Computed values

CuPt-ordered AlGaAs2, (11-20) slab, 12.1 Å thick | DFT-PBEsol | surface energy 0.8 J/m²
TiNbCu2 (P2/m), (001) surface, 8.8 Å film | DFT-PBEsol | work function 4.5 eV
PbCu7AgN3 (Cm), near pair | DFT-PBE | calculated gap between filled and empty levels 0.000 eV
C3Si (P-4m2), neutral Si-on-C antisite (next to 2 C and 2 Si), biaxial ε∥ = +1% on (001), 32 atoms/cell | hybrid DFT (HSE06) | calculated widest gap near the Fermi level 1.433 eV | calculated gap between filled and empty levels 1.433 eV
Ga2InSb3 (Imm2), (100) slab, 6.6 Å thick | DFT-PBE (remark: doubtful: it includes the strain energy of another functional's geometry) | surface energy 0.4 J/m²
Mg3SSe2 (P-3m1), (10-10) slab, 9.8 Å thick | DFT-PBEsol | surface energy 1.1 J/m²
SbAlSe3 (P3m1) | PBE+D3(BJ) | bulk modulus 34 GPa
LiAgF2 (Pmn21), (100) surface, 9.4 Å film | DFT (LDA) | electron affinity 5.3 eV
VWS4 (P-6m2) | DFT-PBE | density of states within about 0.4 eV of the Fermi level 0.261 states/eV per atom | spin polarisation near the Fermi level -24.32 % | largest spin moment on one atom 0.962 μB
Zn5S4Te (I-4m2) | PET-OMat-S (machine-learned potential) | elastic constant C44 37.96 GPa
Ti2GeO6 (C2) | MACE-MPA-0 (machine-learned potential) | volume 18 Å³ per atom
SnGeSeTe (R3m), (11-20) slab, 6.3 Å thick | DFT-PBE | surface energy 0.3 J/m²